Simulation summary

formula & space group & case & method & remark & result \\
\hline
InGa2AlO6 & R3 & -1.5% biaxial strain in the (0001) plane & WC & doubtful & harmonic average of the effective mass of holes over crystal directions 1.421 m0 \\
InGaAlP3 & P63mc & - & r2SCAN & - & harmonic average of the effective mass of holes over crystal directions 0.327 m0; arithmetic mean of the Voigt and Reuss shear moduli 44.85 GPa; VRH Young's modulus 113.4 GPa; elastic tensor component C$_{11}$ 144.0 GPa; elastic tensor component C$_{12}$ 53.13 GPa \\
MgHfSi$_{2}$O$_{7}$ & C2 & -1.2% biaxial strain in the (010) plane & PBEsol & doubtful & harmonic average of the effective mass of holes over crystal directions 2.671 m0 \\
Al$_{8}$Te$_{2}$Se$_{3}$S$_{3}$ & Cm & -2.25% biaxial strain in the (100) plane & r²SCAN+D3(BJ) & - & harmonic average of the effective mass of holes over crystal directions 0.362 m0; E(ε) − E(0) 10.15 meV atom⁻¹; mean in-plane stress (negative in compression) -2.928 GPa \\
W$_{3}$MoO$_{12}$ & I4mm & at 3 GPa & r2SCAN & doubtful & harmonic average of the effective mass of holes over crystal directions 1.611 m0 \\
calcite-type zinc carbonate & - & - & PBEsol & - & harmonic average of the effective mass of holes over crystal directions 1.584 m0 \\
Sc$_{6}$Se$_{2}$Te$_{7}$ & C2/m & - & rev-vdW-DF2 & - & harmonic average of the effective mass of holes over crystal directions 0.255 m0 \\
K$_{6}$ZnSe$_{4}$ & P6$_{3}$mc & +1.5% biaxial strain in the (0001) plane & PBE & - & harmonic average of the effective mass of holes over crystal directions 0.987 m0; E(ε) − E(0) 1.603 meV atom⁻¹; mean in-plane stress (negative in compression) 0.533 GPa \\
lithium niobate-type zinc metagermanate & - & -2% biaxial strain in the (10-10) plane & LDA & - & harmonic average of the effective mass of holes over crystal directions 2.683 m0; E(ε) − E(0) 9.357 meV atom⁻¹; mean in-plane stress (negative in compression) -8.263 GPa \\
Cd$_{4}$ZnHgTe$_{6}$ & Pm & +2.25% uniaxial strain along [010], other dimensions held & r2SCAN & - & harmonic average of the effective mass of holes over crystal directions 0.179 m0; E(ε) − E(0) 3.087 meV atom⁻¹; uniaxial stress (+ tensile, − compressive) 1.401 GPa \\
Mo2SSe3 & P-6m2 & +0.75% biaxial strain in the (0001) plane & MS2 & - & harmonic average of the effective mass of holes over crystal directions 1.026 m0 \\
Ge$_{6}$SeTe$_{5}$ & Cm & -2% biaxial strain in the (001) plane & LDA & doubtful: the gap is so narrow that the bands may be inverted & harmonic average of the effective mass of holes over crystal directions 0.145 m0 \\
BaZnAsF & P4/nmm & on the lattice of BaZnPF & PBE+D3 & - & harmonic average of the effective mass of holes over crystal directions 0.383 m0 \\
Ag$_{2}$VNbO$_{6}$ & Fm$\bar{3}$m & - & WC & - & harmonic average of the effective mass of holes over crystal directions 1.589 m0 \\
ScPb$_{2}$SbO$_{6}$ & Imm2 & -0.8% biaxial strain in the (100) plane & LDA & - & harmonic average of the effective mass of holes over crystal directions 0.634 m0; E(ε) − E(0) 1.317 meV atom⁻¹; mean in-plane stress (negative in compression) -2.026 GPa \\
ZrCuSiAs-type LaMnAsO & - & at 4 GPa & PBEsol & doubtful: the gap is so narrow that the bands may be inverted & harmonic average of the effective mass of holes over crystal directions 0.530 m0 \\
NaLiO$_{2}$ & P3m1 & - & r2SCAN & - & harmonic average of the effective mass of holes over crystal directions 2.485 m0 \\
Al$_{2}$GaP$_{2}$As & Imm2 & - & PBE & - & harmonic average of the effective mass of holes over crystal directions 0.257 m0 \\
tin dioxide & P3$_{2}$21 & - & PBEsol & doubtful & harmonic average of the effective mass of holes over crystal directions 3.907 m0 \\
Pb$_{3}$LaTa$_{3}$O$_{12}$ & R3m & - & AM05 & - & harmonic average of the effective mass of holes over crystal directions 0.862 m0 \\
sulvanite-type Cu3TaSe4 & P-43m & +2.4% uniaxial strain along [111], other dimensions held & r²SCAN+D3(BJ) & - & harmonic average of the effective mass of holes over crystal directions 0.663 m0; E(ε) − E(0) 2.672 meV atom⁻¹; uniaxial stress (+ tensile, − compressive) 1.585 GPa \\
Cs$_{2}$Pb$_{2}$Cl$_{3}$Br$_{3}$ & Cm & -0.8% biaxial strain in the (100) plane & PBEsol & - & harmonic average of the effective mass of holes over crystal directions 0.169 m0 \\
Ca2OF2 & Cmmm & at 3 GPa & PBEsol & doubtful & harmonic average of the effective mass of holes over crystal directions 2.482 m0 \\
Hf2ZrGeO8 & C222 & - & LAK & doubtful & harmonic average of the effective mass of holes over crystal directions 4.162 m0 \\
GeSi$_{2}$O$_{6}$ & C2 & +2.4% uniaxial strain along [100] & r2SCAN & doubtful & harmonic average of the effective mass of holes over crystal directions 3.168 m0 \\
HfZrTi$_{2}$O$_{8}$ & P2 & +1% uniaxial strain along [010] & PBEsol & - & harmonic average of the effective mass of holes over crystal directions 1.558 m0; E(ε) − E(0) 0.408 meV atom⁻¹; uniaxial stress (+ tensile, − compressive) 1.386 GPa \\
rhombohedral potassium niobate & - & - & PBEsol & doubtful & harmonic average of the effective mass of holes over crystal directions 1.671 m0 \\
Ti$_{2}$SiN$_{4}$ & Cc & - & PBEsol & doubtful & harmonic average of the effective mass of holes over crystal directions 2.216 m0 \\
CdSn$_{2}$GeO$_{4}$ & Cm & at 1.5 GPa & rev-vdW-DF2 & - & harmonic average of the effective mass of holes over crystal directions 1.543 m0 \\
InGa$_{3}$P$_{4}$ & R3m & - & MS2 & - & harmonic average of the effective mass of holes over crystal directions 0.279 m0 \\
CuPt-ordered InAlP$_{2}$ & R3m & -2.4% biaxial strain in the (0001) plane & PW91 & - & harmonic average of the effective mass of holes over crystal directions 0.277 m0 \\
zinc metasilicate & R32 & +2% biaxial strain in the (0001) plane, other dimensions held & PBE & doubtful & harmonic average of the effective mass of holes over crystal directions 2.371 m0 \\